Simulation summary

r2SCAN shifted to the HSE06 gap predicts that H6Rb2Zr (space group #40) has a refractive index at long wavelengths of 1.89, an electronic permittivity of 3.57, a refractive index at 589 nm of 1.95, a birefringence at long wavelengths of 0.090, a birefringence at 589 nm of 0.110 and a Abbe number of 20.

r²SCAN predicts that Ir2NiSi2Y (space group #74) has a states at the Fermi level of 0.31 per eV per atom.

r²SCAN predicts that Cu5RuZr6 (space group #65) has a states at the Fermi level per eV per atom of its element (Zr 4d) of 1.23, a states at the Fermi level per eV per atom of its element (Ru 4d) of 0.24 and a states at the Fermi level per eV per atom of its element (Cu 3d) of 0.20.

r²SCAN predicts that AgGe2InO6 (space group #15) has a mean Bader charge (Ag) of 0.70 e, a mean Bader charge (In) of 2.04 e, a mean Bader charge (Ge) of 2.45 e and a mean Bader charge (O) of -1.27 e.

r²SCAN predicts that PdVZr2 (space group #123) has an interband ε2 (0.5 eV) of 79, an interband ε2 (0.75 eV) of 60, an interband ε2 (1 eV) of 46, an interband ε2 (1.25 eV) of 33, an interband ε2 (1.5 eV) of 27 and an interband ε2 (2 eV) of 24.

r²SCAN predicts that AuP2Sn3 (space group #139) has an electrons per atom (filled shells, Au 5d) of 9.6, a band centre from the Fermi level (filled shells, Au 5d) of -5.14 eV, an electrons per atom (filled shells, Sn 5s) of 1.6, a band centre from the Fermi level (filled shells, Sn 5s) of -6.89 eV, an electrons per atom (filled shells, Sn 5p) of 2.2 and a band centre from the Fermi level (filled shells, Sn 5p) of -4.16 eV.

r2SCAN+rVV10 predicts that CsAgHgTe2 (space group C2/m) has a mean Bader charge (Cs) of 0.77 e, a mean Bader charge (Ag) of 0.14 e, a mean Bader charge (Hg) of 0.10 e and a mean Bader charge (Te) of -0.51 e.

r²SCAN predicts that ScZr2NiAu2Al3 (space group Amm2) (remark: metallic, and in good metals electrons carry most of the heat) has a bulk over shear modulus of 2.34, a longitudinal sound speed of 5.17 km/s, a transverse sound speed of 2.70 km/s, a mean sound speed of 3.02 km/s, a Debye temperature of 345 K and a minimum lattice thermal conductivity of 0.87 W/(m K).

HSE06 predicts that O12S3TiZn (space group #161) has a computed least direct gap of 4.13 eV and a computed band gap with spin-orbit coupling of 4.10 eV.

r2SCAN+rVV10 predicts that CaRb4S12U3 (space group #229) has a volume of 27.8 Å³/atom.

r2SCAN+rVV10 gives Cs3Li2Br5 (space group Imm2) a mean Bader charge (Cs) of 0.84 e, a mean Bader charge (Li) of 0.90 e and a mean Bader charge (Br) of -0.86 e.

r2SCAN+rVV10 predicts that GeIn4Se8Sn (space group #160) has a formation energy of -0.49 eV/atom.